Simulation summary

With DFT-r2SCAN, we obtain for cleavage fracture along a (111) sheet of O_i defects in rhodium (Rh) (space group Fm-3m, cubic) (1 O per 4 primitive in-plane unit cells (planar density 4.0 × 10¹⁴ cm⁻²), electrically neutral cell, fracture plane between layers initially 2.19 Å apart) (remark: r2SCAN probably overstates the clean faces' magnetism) a cohesive stress at a rigid separation of 2.2 Å of 2.56 GPa.

Calculations on a shorted capacitor of wurtzite Al0.67Sc0.33N (0001) on Pt(111) and under Ti(0001) (8 cation planes thick, ordered alloy with zigzag chains of the rarer cation, fcc Pt and hcp Ti strained to fit the film, single domain, polarized toward the top interface) with PBEsol with a finer k-mesh on r2SCAN+rVV10 geometries (remark: the same calculation in HSE06 missed its lab check; an electrode reconstructed; an interface reacted) yield a conduction-band offset from the electrode Fermi level (P away from the interface) of 1.21 eV, an electron injection barrier at the electrode to which the polarization points of 0.61 eV, a depth of the valence-band maximum below the electrode Fermi level (P away from the interface) of 1.28 eV and a hole Schottky barrier height with polarization pointing toward the interface of 1.88 eV.